Computed values

Q: What does MACE-MPA-0+D3(BJ) (machine-learned potential) give for Fe substituting for Mo (site 2 of 4) in Mo4S3Se2Te3 (P3m1) (1 in 12)?
A: The substitution energy is 1.39 eV.

Q: What does DFT-PBE give for F at the O position (FO) in Si2N2O (disilicon dinitride oxide) (#36) (1-in-6 replacement)?
A: The substitution energy is 3.74 eV.

Task: estimate the DFT-PBEsol result for Zr at the Y position (ZrY) in YCuAsP (#129) (1-in-8 replacement).
Answer: substitution energy 0.58 eV

Task: estimate the DFT-r2SCAN result for F at the O position (FO) (next to 2 Ir and 1 Ti) in TiIr2NbO8 (#65) (1-in-16 replacement).
Answer: substitution energy -0.56 eV

Task: estimate the SevenNet-l3i5 (machine-learned potential) result for Zn substituting for Al in Ni12Al2BiSb (Fmm2) (1 in 4).
Answer: substitution energy 1.14 eV

Q: What does MACE-MPA-0 (machine-learned potential) give for Cl at the Se position (ClSe) (site 4 of 6) in HfTaSe3Te (#6) (1-in-12 replacement) (remark: doubtful: it includes the strain energy of another functional's geometry)?
A: The substitution energy is -0.40 eV.

Task: estimate the optB88-vdW result for La at the Cd position (LaCd) in ordered Cd0.5Zn0.5O (#156) (1-in-9 replacement).
Answer: substitution energy -4.98 eV

Q: What does PET-OMat-S (machine-learned potential) give for Sb at the Sn position (SbSn) in SnSi2Ge3 (#156) (1-in-4 replacement)?
A: The substitution energy is 0.30 eV.

Q: What does DFT (LDA) give for Br substituting for Se (site 1 of 2) in KNaLi2Se2 (P4mm) (1 in 8) (remark: doubtful: it includes the strain energy of another functional's geometry)?
A: The substitution energy is 0.76 eV.

Task: estimate the DFT-PBEsol result for S at the N position (SN) (site 1 of 8) in ordered Si2.5Ge0.5N4 (#6) (1-in-16 replacement) (remark: doubtful: it includes the strain energy of another functional's geometry).
Answer: substitution energy 3.62 eV

Q: What does PW91 give for Co at the Li position (CoLi) in rock-salt lithium hydride (1-in-27 replacement) (remark: doubtful: it includes the strain energy of another functional's geometry)?
A: The substitution energy is 1.37 eV.

Task: estimate the AM05 result for Co at the Si position (CoSi) (next to 1 C) in Si4CGe3 (#160) (1-in-16 replacement) (remark: doubtful: it includes the strain energy of another functional's geometry).
Answer: substitution energy 1.05 eV

Q: What does PW91 give for Sb substituting for Sn (next to 1 Ge and 3 Si) in Sn2Ge5Si (P3m1) (1 in 8) (remark: doubtful)?
A: The substitution energy is 0.32 eV.

Task: estimate the DFT-PBE result for Cd substituting for Ga (site 2 of 2) in ScGaAlN3 (P3m1) (1 in 6).
Answer: substitution energy 3.36 eV

Task: estimate the DFT-PBEsol result for O at the N position (ON) in Ta2NbN3 (#174) (1-in-18 replacement) (remark: doubtful: it includes the strain energy of another functional's geometry).
Answer: substitution energy -0.37 eV

Task: estimate the PBE+D3 result for Cd substituting for Au (2-fold site) in Au2P3 (C2/m) (1 in 12) (remark: doubtful: it includes the strain energy of another functional's geometry).
Answer: substitution energy 0.20 eV

Task: estimate the DFT (LDA) result for Sb at the Te position (SbTe) in rock-salt strontium telluride (1-in-16 replacement) (remark: doubtful: it includes the strain energy of another functional's geometry).
Answer: substitution energy 2.50 eV

Task: estimate the PBE+D3(BJ) result for P at the S position (PS) in ordered AlSe0.5S0.5 (#187) (1-in-8 replacement).
Answer: substitution energy 2.13 eV

Q: What does PET-OMat-S (machine-learned potential) give for Ge at the P position (GeP) (site 2 of 2) in Na3BP2 (#14) (1-in-8 replacement)?
A: The substitution energy is 1.94 eV.

Task: estimate the DFT-PBEsol result for Si at the B position (Si_B) in Zn2BVAs4 (#82) (1-in-4 replacement).
Answer: substitution energy -0.91 eV

Q: What does DFT-PBEsol give for Cs substituting for Ag in rock-salt AgCl (Fm-3m) (1 in 16)?
A: The substitution energy is -3.05 eV.

Task: estimate the DFT-PBE result for a substitutional Li impurity (LiAg) in fcc silver (1-in-27 replacement).
Answer: substitution energy -0.64 eV

Q: What does MACE-MPA-0+D3(BJ) (machine-learned potential) give for Si at the P position (SiP) in Al3NPAs (#156) (1-in-4 replacement)?
A: The substitution energy is 2.47 eV.

Q: What does PW91 give for N at the O position (NO) (next to 1 Cu) in Sr2CuO4 (#139) (1-in-20 replacement) (remark: doubtful: it includes the strain energy of another functional's geometry)?
A: The substitution energy is 4.52 eV.

Q: What does DFT-PBEsol give for N at the O position (NO) (site 1 of 9) in La5YO9 (#8) (1-in-18 replacement)?
A: The substitution energy is 5.58 eV.

Task: estimate the DFT (LDA) result for Se substituting for As in InAl2P2As (P3m1) (1 in 9) (remark: doubtful: it includes the strain energy of another functional's geometry).
Answer: substitution energy 0.22 eV

Task: estimate the DFT-PBEsol result for In at the Sn position (InSn) in SnSi2O6 (#5) (1-in-4 replacement).
Answer: substitution energy 2.39 eV

Task: estimate the DFT-PBE result for F at the C position (FC) in Zr4C3N (#221) (1-in-12 replacement) (remark: doubtful).
Answer: substitution energy -2.86 eV

Task: estimate the DFT-PBEsol result for W substituting for Cr in BaSrCr2O6 (Fm-3m) (1 in 8).
Answer: substitution energy -2.32 eV

Task: estimate the SevenNet-0 (machine-learned potential) result for Al at the Si position (AlSi) in willemite-II silicon nitride (1-in-12 replacement).
Answer: substitution energy 0.64 eV

Task: estimate the SevenNet-l3i5 (machine-learned potential) result for Sb at the Ge position (SbGe) (next to 4 Ge) in ordered Ge0.75Si0.25 (#160) (1-in-21 replacement).
Answer: substitution energy 0.52 eV

Q: What does r2SCAN+SOC give for Pd at the Cu position (PdCu) in CaCuP (#194) (1-in-8 replacement) (remark: doubtful: it includes the strain energy of another functional's geometry)?
A: The substitution energy is -0.49 eV.